Computed values

Within HSE06-D3(BJ)//r2SCAN+rVV10, the reaction Ge2H6(g) → GeH3* + GeH3* (dissociative adsorption) at the two atoms of the upper terrace's last dimer (bare Si and bare Si) on Si(001)-(2×1):H surface with SB steps of the rebonded type, bare only at the reaction site (slab model with a 4.73 nm² lateral cell) (remark: r2SCAN+rVV10 missed its lab check on barriers; other bonds change too; the product isn't quite the equation's) is found to have a reverse activation energy of 1.42 eV.
Within rev-vdW-DF2//r2SCAN+rVV10, the etch step *HfF4 + *O + HF(g) + H2O(g) → *HfF4-F + *O-H + H2O(g) (HF splitting its H-F bond over HfF4 and O, with H2O as the proton's relay) on a-HfO<sub>2</sub> with 6.7 F/nm² (one Hf at the site coordinated before the step to O at 1.96, 2.03 and 2.03 Å and F at 2.16, 2.18, 2.25 and 2.43 Å, 1.19 nm² simulation cell) (remark: not checked against measurements; a barrierless path may exist; a higher saddle may lie on the way; one patch of a glass that a learned potential made; one site of one small amorphous model; other bonds change too; the product isn't quite the equation's; the saddle covers only a later part of the step; the saddle covers only part of the step; the surface is metastable, as it has a lower form) is found to have a reverse barrier from the adsorbed products of 0.26 eV.
Within HISS, an O vacancy near the interface of amorphous Al2O3 on amorphous InGa3Zn2O8 (0.4 Å into the amorphous Al2O3 from interface 2, total charge +2, reaction: H in the O vacancy + H on a nearby anion → the vacancy + H2) (remark: one path at one site in one model; the H2 is bound to the site; an end point may not be fully relaxed; the end is hardly a minimum; more than one step, with one saddle converged; not checked against measurements) is found to have a reverse activation energy of 0.01 eV.
Within r2SCAN, O vacancy near the amorphous SiO<sub>2</sub>/amorphous InGaZnO<sub>4</sub> interface (2.2 Å into the amorphous InGaZnO4 from interface 1, total charge +1, reaction: H in the O vacancy → the vacancy + H on a nearby anion) (remark: one path at one site in one model; may include a change elsewhere in the stack; the products have a lower arrangement; not checked against measurements) is found to have a reverse activation energy of 1.34 eV and a reaction energy, ΔE of 0.14 eV.
Within HISS, a near-interface As dangling-bond trap with Al, Ga and In back bonds (one of each) for Al<sub>2</sub>O<sub>3</sub> on As-terminated In<sub>0.5</sub>Ga<sub>0.5</sub>As(001) (1.1 Å into the In0.5Ga0.5As from interface 1, the upper As-terminated (001) face of In0.5Ga0.5As against Al2O3, total charge +1, reaction: As-H → bare As + H in a nearby bond) (remark: one path at one site in one model; the bonds that change differ from those named; may include a change elsewhere in the stack; not checked against measurements) is found to have a reverse activation energy of 0.92 eV.
a Ga dangling bond (two As and one O neighbours) near the interface of Al<sub>2</sub>O<sub>3</sub> on Ga-terminated GaAs(001) (0.8 Å into the GaAs from interface 1, the upper cation-terminated (001) face of GaAs against Al2O3, total charge -1, reaction: Ga-H + H in a bond of the channel → bare Ga + H2) was studied in r2SCAN (remark: one path at one site in one model; the H2 is bound to the site; an end point may not be fully relaxed; not checked against measurements), where its reverse activation energy equals 0.14 eV.
O vacancy near the amorphous HfO<sub>2</sub>/amorphous InGa<sub>3</sub>Zn<sub>2</sub>O<sub>8</sub> interface (1.0 Å into the amorphous HfO2 from interface 1, total charge 0, reaction: the O vacancy + H2 → 2 H on its cations) was studied in RPBE (remark: one path at one site in one model; the H2 is bound to the site; not checked against measurements), where its reverse activation energy equals 1.32 eV.
Within rev-vdW-DF2//r2SCAN+rVV10, the reaction PH2* → PH* + H* (decomposition of an adsorbed fragment; the group's H moves to a surface Si atom that is two bonds from its site, and its P atom bonds to a surface Ge atom that is two bonds from its site) at the two atoms of one dimer (Si-PH2 and Si-H) on otherwise clean Si(001)-2×1 with one Ge atom in the nearest top site of the same kind that isn't bonded to the site (slab model with a 2.36 nm² lateral cell) (remark: r2SCAN+rVV10 missed its lab check on barriers; a bare dimer is flat rather than buckled in some state; a spin crossing wasn't calculated; its electronic state is in doubt) is found to have a reverse activation energy of 0.76 eV.
The etch step (*Ge)2(*GeBr)GeBr → (*Ge)2GeBr2 + *Ge (Br moving from its neighbour; once the site has reacted with 1 Br2) on clean Ge(100)-p(2×2) with buckled dimers (periodic surface cell, 1.28 nm² in area) was studied in RPBE//r2SCAN+rVV10 (remark: r2SCAN+rVV10 missed its lab check on barriers; other bonds change too; the product isn't quite the equation's; the saddle covers only part of the step; the saddle may be that of another motion), where its reverse activation energy equals 0.59 eV.
Within HSE06, a Si dangling bond back-bonded to two O atoms and one Si atom near the SiO<sub>2</sub>/Si<sub>0.75</sub>Ge<sub>0.25</sub>(110) interface (Si<sub>0.75</sub>Ge<sub>0.25</sub> strained to Si) (1.4 Å into the amorphous SiO2 from interface 1, total charge 0, reaction: Si-H + H2O → Si-OH + H2) (remark: one path at one site in one model; the products have a lower arrangement; not checked against measurements) is found to have a reverse activation energy of 1.75 eV and a reaction energy, ΔE of -0.02 eV.
Within rev-vdW-DF2//r2SCAN+rVV10, the etch step *Mg + *OH + HCl(g) → *Mg-Cl + H2O(g) (HCl turning OH into H2O) on hydroxylated MgO(111), with 13.1 bridging OH per nm² (0.91 nm² cell) (remark: not checked against measurements; a barrierless path may exist; a higher saddle may lie on the way; the saddle covers only a later part of the step; the saddle covers only part of the step; the saddle may be that of another motion) is found to have a reverse barrier from the adsorbed products of 0.53 eV.
Within HSE06, O vacancy near the amorphous HfO<sub>2</sub>/amorphous InGaZnO<sub>4</sub> interface (0.1 Å into the amorphous InGaZnO4 from interface 2, total charge +1, reaction: H in the O vacancy → the vacancy + H on a nearby anion) (remark: one path at one site in one model; the products have a lower arrangement; not checked against measurements) is found to have a reverse activation energy of 0.40 eV and a reaction energy, ΔE of 0.88 eV.
Within HSE06, a vacant O site near the interface of the HfO<sub>2</sub>/SiO<sub>2</sub> stack on the (001) face of Si (0.8 Å into the amorphous SiO2 from interface 3, the second interface of SiO2 with HfO2, total charge +1, reaction: H in the O vacancy → the vacancy + H on a nearby anion) (remark: one path at one site in one model; the products have a lower arrangement; not checked against measurements) is found to have a reverse activation energy of 0.36 eV and a reaction energy, ΔE of 1.57 eV.
The etch step *MoF3 + *F → MoF4(g) (the Mo is an adatom, and takes F from the terrace) on Mo(110) + 0.9 F nm⁻² (terrace) (periodic surface cell, 1.12 nm² in area) was studied in rev-vdW-DF2//r2SCAN+rVV10 (remark: not checked against measurements; a structure isn't fully relaxed; its electronic state is in doubt; the path was followed in a higher electronic state), where its reverse barrier from the adsorbed products equals 0.39 eV.
Within HSE06-D3(BJ)//r2SCAN+rVV10, the reaction O-Zr(NMe2)3* + H → O-Zr(NMe2)2* + HNMe2 (ligand's removal by a hydrogen atom; following O-H* + Zr(NMe2)4 → O-Zr(NMe2)3* + HNMe2; the grafted Zr is bonded to one O and one OH of the surface) on α-cristobalite SiO<sub>2</sub>(101) terminated by 4.9 non-geminal single silanol groups per nm² (slab model with a 1.63 nm² lateral cell) (remark: not checked against measurements; a lower path may exist; other bonds change too) is found to have a reverse barrier from the adsorbed products of 1.34 eV and an effective energy barrier including the desorption step (largest climb from any state to any later state) of 0.68 eV.
a C dangling bond (backed by three Si, a C adatom over a second-layer C) near the interface of nitrided SiO2 on the polar faces of 4H-SiC (0.5 Å into the amorphous SiO2 from interface 1, the Si face, (0001), of 4H-SiC against nitrided SiO2, total charge +1, reaction: C-H + H in a bond of the channel → bare C + H2) was studied in r2SCAN (remark: one path at one site in one model; the bonds that change differ from those named; an end point may not be fully relaxed; more than one step, with one saddle converged; the path dips below its end; the same calculation in HSE06 missed its lab check), where its reverse activation energy equals 1.27 eV.